[harmonic transition-state theory on RPBE//rev-vdW-DF2] reaction Al(acac)(CH3)2* → Al(acac)(CH3)* + CH3* on Al/Rh-terminated RhAl(110), acac: acetylacetonate (remark: the saddle has no imaginary mode on a rigid slab; an earlier saddle may be higher): log10 of the reverse rate constant in s⁻¹ at 300 °C, per site at unit coverages = 6.4, base-10 logarithm of the reactive sticking coefficient at 300 °C = -18.1
[GGA-PBEsol] silicon-I, migration of the tungsten interstitial, path: the lowest for long-range travel, charge 0 (remark: a change of spin could lower the barrier): activation energy for migration = 2.49 eV
[B2GP-PLYP-D3(BJ)//ωB97X-D3(BJ)] gas-phase electron-impact dissociative ionization Si(CF₃)F₂ + e⁻ → F⁺ + Si(CF₃)F + 2e⁻ (remark: not checked against measurements): 0 K thermochemical limit for the reaction = 22.40 eV
[one-shot HSE06 on r2SCAN+rVV10 orbitals and geometries] t-ZrO₂ (110) slab in vacuum (P42/nmc, 4 cation layers), 2 oxygen per 26 Å² of each face exchanged for 2 fluorine apiece, indices for lattice parameters 3.6, 3.6 and 5.2 Å (remark: not checked against measurements; the film left that phase as it relaxed, and what it became depends on the search; the bare film was held to its symmetry): oxygen-to-fluorine substitution energy of the bare film per O replaced by 2 F (reactant HF, byproduct H₂O, negative if favorable) = -2.938 eV
[r2SCAN on r2SCAN+rVV10 geometries] gaseous neopentasilane (Si5H12), Si atom (bonded to 4 Si), gas phase, single molecule: Q_Bader of Si (ground state) = 0.09 e, Bader charge of Si with the core hole (hole charge included) = -1.70 e
[ωB97X-D3(BJ)] gaseous CF3CO⁺, singlet, cation of: trifluoroacetyl radical: charge on each fluorine atom by Hirshfeld partitioning = 0.03 e, least positive Hirshfeld partial charge among the carbon atoms = 0.35 e, maximum Hirshfeld atomic charge q_max(C) = 0.43 e, Hirshfeld charge on O = 0.12 e
[dielectric-dependent range-separated hybrid r2SCAN] Sn vacancy in free-standing puckered monolayer SnS (remark: one charge is never the lowest in HSE06 (negative U); an unsure charge correction; such values missed their lab check): (+2/+1) defect level above the top of the valence band = 0.53 eV, (+2/+1) defect level below the bottom of the conduction band = 2.56 eV, Fermi-level position of the +2/+1 charge-state transition, with the vacuum level as zero = -5.15 eV
[rev-vdW-DF2] gaseous GaCH6N, the monomer of Ga3(CH4N)3H6 (CH4N has SMILES C[NH-]), from the crystal with space group Pna21, 4 formula units per primitive cell: μ = 1.01 D
[r2SCAN with semicore states] amorphous mixed oxide of indium, gallium and zinc in the atomic proportions 4:2:3, O atom (bonded to 1 In and 3 Zn at 1.89 to 2.13 Å), no defects, quench #3 (remark: such values missed their lab check; a learned potential made the glass): NQCC C_Q for ¹⁷O = -2.57 MHz
[LAK on r2SCAN geometries] amorphous mixed oxide of indium, gallium and zinc in the atomic proportions 2:2:1, O atom (bonded to 3 Ga at 1.84 to 1.89 Å), no defects, quench #6 (remark: such values missed their lab check; a learned potential made the glass): NQCC C_Q for ¹⁷O = 4.39 MHz
[HSE06-D3(BJ)//r2SCAN+rVV10] amorphous WO₃ with 4.1 OH/nm² (model of the native oxide on W), reaction [C2H3O2]* + HfCl4 → Cl* + [C2H3O2]HfCl3 at a full inhibitor layer of acetic acid (bound by AcOH + OH* → C2H3O2* + H2O; 3.4 per nm²), less one molecule per cell,, in-plane cell area 1.46 nm² (remark: not checked against measurements; from a constrained structure, not a true saddle; one patch of a glass that a learned potential made): ETS − E(separated reactants) = -0.08 eV
[rev-vdW-DF2] N substituting for one Al atom in the outermost atomic layer of Al-terminated Al₃Ti(110), structural relaxation displaces nitrogen from the site: z(N) − z(top atoms of clean surface) = -0.97 angstrom, shift of N from its lattice site = 1.56 angstrom, nearest N–Al separation = 1.92 angstrom, nearest N–Ti separation = 1.96 angstrom, q_Bader(N) = -2.22 e, largest host-lattice atomic displacement u_max = 0.19 angstrom
[RPBE] N dangling bond (backed by two Si) near the interface of Si₃N₄ on Si(001), 1.6 Å into the amorphous Si3N4 from interface 1, total charge 0, reaction: N-H → bare N + H on a nearby anion (remark: one path at one site in one model; not checked against measurements): forward activation energy = 1.17 eV, reverse energy barrier = 0.21 eV, reaction energy = 0.96 eV
[DD-r2SCAN] hafnium oxide (Pca2₁), V_{Hf} defect, total spin moment of 0 μB in the -2 charge state and 1 μB in the -3 charge state, with a metastable structure in the -2 charge state (remark: a lower electronic state was found; one charge is never the lowest (negative U); one vibration describes it poorly; such values missed their lab check): Huang–Rhys factor S for relaxation in charge state -2 from the geometry of charge state -3 = 61, effective phonon energy at charge -2, -2/-3 configuration coordinate = 35 meV, Huang–Rhys factor S for relaxation in charge state -3 from the geometry of charge state -2 = 190, effective phonon energy at charge -3, -2/-3 configuration coordinate = 24 meV
[rev-vdW-DF2 on r2SCAN+rVV10 geometries] isolated Na atom on suspended defect-free single-layer h-BN, strained 4% biaxially in tension (remark: the same calculation in r2SCAN+rVV10 missed its lab check): depth of the deepest binding site below the free-atom energy (positive if bound) = 0.15 eV, energy of the transition state for crossing the sheet, with the free atom as zero = 8.25 eV
[r2SCAN-D4/SMD//B3LYP-D4] the aqueous reaction H2O + Sc(OH)2(OScF2(H2O))(H2O) → ScF2(OH)(H2O) + Sc(OH)3(H2O), undissociated molecules at 1 mol/L in pure water, no explicit solvent (remark: checked against only a few measurements): ΔG of reaction (25 °C) = 36.0 kJ mol⁻¹